First-principles data

formula & case & theory & remark & energetically favoured charge state with the Fermi level at the valence-band maximum of single-layer MoS2 [e] & lowest-energy charge state when the Fermi level is at the conduction band edge of the MoS2 monolayer [e] \\
\hline
Cl on S's site with added H near the interface of amorphous HfO2 on monolayer MoS2 & 1.3 Å into the monolayer MoS2 from interface 1 & HISS & one site in one model; shallow levels aren't counted & 2 & 0.00 \\
O DB with two Al back bonds near the amorphous Al2O3/monolayer MoS2 interface & 1.2 Å into the amorphous Al2O3 from interface 1 & TASK & one site in one model; shallow levels aren't counted; the defect moves or rebonds away from this site; includes a wider rearrangement of the stack; its depth differs with its charge & 1 & -1 \\
S vacancy near the interface between amorphous SiO2 and monolayer MoS2, SiO2 on top & 1.5 Å into the monolayer MoS2 from interface 1 & HISS & one site in one model; shallow levels aren't counted; a nearby site is lower; a lower state of another sort isn't counted; includes a wider rearrangement of the stack; a broken-symmetry spin state & 0.00 & -2 \\